First-principles data

## In3Sb5O12 (I-43m, no. 217)
DFT (r2SCAN) results
average volume per atom: 14.8 Å³ per atom